C in Fd-3m, Be on C's site next to Si on C's site, charge -1, spin 1/2, about C3v symmetry
functional: PBEsol on HSE06 geometries
net spin on all the Be atoms: 0.22 electrons
net spin on all the C atoms: 0.52 electrons
net spin on all the Si atoms: 0.26 electrons

hydroxylated α-Al2O3(0001) (15.3 bridging OH/nm²), C atom (in a molecule with no bond to the surface; bonded to 3 H and C; one of 6 alike) of intact adsorbed 2,2,6,6-tetramethyl-3,5-heptanedione (enol), coverage 0.73 per nm²
functional: r2SCAN+rVV10
bond length C-H: 1.09 Å
bond length C-C: 1.54 Å
height above the adsorbate-free surface's top heavy atom: 3.0 Å

one P atom on unsupported pristine monolayer WS2 in the 1H phase
functional: transition-state theory on rev-vdW-DF2 on r2SCAN+rVV10 geometries
remark: not checked against measurements; the atom probably desorbs more easily than it passes; rough, by a factor of ten or more; no tunnelling
log10 of the rate of crossing the barrier through the sheet in s⁻¹ (from where it lands, 25 °C): -53.3
log10 of the rate of crossing the barrier through the sheet in s⁻¹ (from where it lands, 400 °C): -17.2

low-density amorphous InGaZnO4 (4.75 g/cm³), Zn atom (bonded to 4 O; 3.28 Å from the defect) at an O vacancy holding two H (charge 0; as two H on metals; the missing O was bonded to 2 In, 1 Ga and 1 Zn; nearest metals In at 2.0 Å, Ga at 2.3 Å, Zn at 2.6 Å, In at 2.6 Å and Zn at 3.5 Å)
functional: LAK on r2SCAN geometries
remark: such values missed their lab check; a learned potential made the glass; includes a lasting rearrangement of the glass
quadrupole coupling C_Q of ⁶⁷Zn: -18.3 MHz

the reaction MoOF4* → MoOF3* + F* on Mo(110) precovered with 3.6 C2H5 per nm², 1.12 nm² cell
functional: rev-vdW-DF2
remark: this method missed its lab check on clean surfaces' barriers; the barrier may be too high, as the path starts above the reactants' lowest state
energy of the transition state relative to the gas-phase reactant: -2.95 eV
energy of the transition state less that on the clean surface, both relative to the gas: 0.48 eV

monoclinic HfO2 with a fluorinated (001) face carrying bridging fluorine at an areal density of 7.6 nm⁻², surface Hf atom (bonded to 4 O and 2 F, and to F of the adsorbate; 0.9 Å below the adsorbate-free surface's top heavy atom) beside intact adsorbed MoF6, coverage 0.95 per nm²
functional: PBEsol ΔSCF on r2SCAN+rVV10 geometries
remark: its lab check passed, but had no case like this; one of several forms of this termination; the surface is metastable, as it has a lower form; partly dissociated, with a bond stretched by over 18%; its calibration, in a metal, may not carry over; at best metastable, as a reacted form is lower; less sure for a transition metal in a compound
core-level Hf 4f7/2 binding energy (from the vacuum level of the adsorbate-free surface, calibrated to one measured line): 22.42 eV

the gas-phase ligand exchange MoHCp(CO)3 + Al(CH3)3 → Mo(CH3)Cp(CO)3 + AlH(CH3)2
functional: transition-state theory with Eckart tunneling on ωB97M-V//ωB97X-D3(BJ)
remark: not checked against measurements
log10 of the rate constant in cm³ molecule⁻¹ s⁻¹ (100 °C, high-pressure limit): -40.1
log10 of the rate constant in cm³ molecule⁻¹ s⁻¹ (200 °C, high-pressure limit): -34.9
log10 of the rate constant in cm³ molecule⁻¹ s⁻¹ (300 °C, high-pressure limit): -31.4
log10 of the rate constant in cm³ molecule⁻¹ s⁻¹ (400 °C, high-pressure limit): -29.0

pristine Au(111), ordered monolayer of the sulfonic acid C10H5F17O3S (R-SO3H → RSO3* + ½ H2, R = 1H,1H,2H,2H-perfluorodecyl), 2.29 molecules per nm², 1 per cell
functional: rev-vdW-DF2
remark: without the herringbone reconstruction
number of gauche bonds in the tails: 0 per cell
mean number of bonds to the surface: 3 per molecule
mean bond length from the molecule's O to the surface's Au: 2.42 Å

P in place of Si at the Pnma-NiSi(010)/TaN(0001) coincidence interface, the latter Ta-terminated and WC-type, one solute atom per 1.42 nm², matched at 5:19 surface cells, rotated by 7.4°, TaN strained by 3.5% and -3%
functional: RPBE
remark: the same calculation in r2SCAN missed its lab check; an idealized interface, with no sites tried inside the TaN; the conductor would break within itself first
Rice-Wang change in the work of separation per solute atom (negative if embrittling) (solute on the TaN fracture surface): -0.94 eV

iridium(111) carrying a quarter monolayer of oxygen in fcc hollows, (2×2), band of the antisymmetric Pt-C stretch of CH3 bonded to Pt (one mode per cell) at the reacting site after the step Pt(MeCp)Me3 → C9H15Pt* + H* (Pt(MeCp)Me3 dissociates at a C-H bond of the ring's methyl), 1.0 nm² cell
functional: r2SCAN+rVV10
remark: such values missed their lab check in r2SCAN+rVV10; the product may have lower forms
harmonic wavenumber: 561 cm-1
harmonic wavenumber with D in place of H: 514 cm-1

cubic ordered Mg0.75Cd0.25Te in #215, Cr dopant on a Cd site (Cr_Cd), an ordered alloy, with the pure elements as reservoirs
functional: HSE06
remark: a hybrid suits this metal reservoir poorly; not checked against measurements
formation energy with Fermi level in mid gap: 0.70 eV
most stable charge with Fermi level in mid gap: 0.00 e
formation energy with Fermi level at valence band top (charge +1): 0.42 eV
formation energy with Fermi level at valence band top (charge 0): 0.70 eV
formation energy with Fermi level at valence band top (charge -1): 2.57 eV

α-cristobalite SiO2(101) slab bearing 4.9 single silanols (≡Si-OH) per square nanometer of surface, band of the Si-O stretch of OH bonded to Si (mixed with the bend of OH bonded to Si; motion of the slab's own bonds; 10 modes per cell) at the reacting site before the step O-H* + RuCpEt(CO)2 → O-Ru(C5H5)(CO)2* + C2H6, 1.6 nm² cell
functional: rev-vdW-DF2
remark: such values missed their lab check in r2SCAN+rVV10
harmonic wavenumber (intensity-weighted mean): 902 cm-1